Calculated properties

* shorted metal-ferroelectric-metal structure of Pca2_1 Hf0.5Zr0.5O2(001) with Mo(110) as top and bottom electrodes, 8 cation planes thick, ordered alloy, bcc Mo strained to fit the film, abrupt single-domain model, polarization counted from cubic fluorite, with 1/2 O removed and 1/2 N added for each outermost cation at its top interface, polarized away from the top interface: PBEsol on r²SCAN+rVV10 geometries (remark: not checked against measurements; includes any change in the interface's reconstruction) energy change from the stoichiometric interface (relative to O2 and N2 at 0 K, uncorrected) 2.07 eV per O replaced
* shorted metal-ferroelectric-metal structure of Pca2_1 Hf0.5Zr0.5O2(111) with Ru(0001) as top and bottom electrodes, 6 cation planes thick, ordered alloy, hcp Ru strained to fit the film, abrupt single-domain model, polarization counted from cubic fluorite, with 1/2 O removed and 1/2 F added for each outermost cation at its top interface, polarized toward the top interface: PBEsol on r²SCAN+rVV10 geometries (remark: not checked against measurements; includes any change in the interface's reconstruction) energy change from the stoichiometric interface (relative to O2 and F2 at 0 K, uncorrected) -0.11 eV per O replaced
* shorted metal-ferroelectric-metal structure of Pca2_1 Hf0.5Zr0.5O2(001) with W(110) as top and bottom electrodes, 8 cation planes thick, ordered alloy, bcc W strained to fit the film, abrupt single-domain model, polarization counted from cubic fluorite, with 1/2 O removed and 1/2 F added for each outermost cation at its top interface, polarized toward the top interface: RPBE on r²SCAN+rVV10 geometries (remark: not checked against measurements; includes any change in the interface's reconstruction) energy change from the stoichiometric interface (relative to O2 and F2 at 0 K, uncorrected) 0.28 eV per O replaced